Calculated properties

Task: estimate the PBEsol result for TiTaNiAu intermetallic [P4mm, #99].
Answer: near-Fermi-level density of states (DOS, window half-width ≈ 0.2 eV) 0.492 states/eV per atom, ⟨vF⟩ 4.417 10⁵ m/s, G_Hill 82.73 GPa, polycrystalline Young's modulus (Hill) 217.3 GPa, elastic stiffness c11 265.4 GPa and elastic stiffness c12 168.2 GPa

Task: estimate the HSE06 result for BaP (barium phosphide) [P-6m2, #187] (cell parameters taken from CaP).
Answer: near-Fermi-level density of states (DOS, window half-width ≈ 0.2 eV) 0.044 states/eV per atom

Q: What does rev-vdW-DF2 give for Fe5Ni [P4/mmm] (+1.5% uniaxial strain along [001]) (remark: not the ground state)?
A: The near-Fermi-level density of states (DOS, window half-width ≈ 0.2 eV) is 0.875 states/eV per atom, the spin polarisation near the Fermi level is -23.13 % and the largest single-site spin moment (m_max) is 2.429 μB.

Q: What does PBEsol give for SnRuGe (tin ruthenium germanide) [F-43m, #216]?
A: The near-Fermi-level density of states (DOS, window half-width ≈ 0.2 eV) is 0.791 states/eV per atom, the ⟨vF⟩ is 4.710 10⁵ m/s, the G_Hill is 12.39 GPa, the polycrystalline Young's modulus (Hill) is 36.03 GPa, the elastic stiffness c11 is 154.2 GPa and the elastic stiffness c12 is 118.1 GPa.

Q: What does r²SCAN give for Au₅Ni intermetallic [P4/mmm, #123] (cell parameters taken from Pt₅Ni)?
A: The near-Fermi-level density of states (DOS, window half-width ≈ 0.2 eV) is 0.405 states/eV per atom.

Q: What does PBEsol give for In₃B₂NP₄ [R3m, #160]?
A: The near-Fermi-level density of states (DOS, window half-width ≈ 0.2 eV) is 0.133 states/eV per atom.

Task: estimate the r2SCAN+rVV10 result for SrMgIn2Zn2 [P-3m1].
Answer: near-Fermi-level density of states (DOS, window half-width ≈ 0.2 eV) 0.351 states/eV per atom

Task: estimate the mBEEF result for Hf₂Ta₃Pt intermetallic [R-3m, #166].
Answer: near-Fermi-level density of states (DOS, window half-width ≈ 0.2 eV) 0.647 states/eV per atom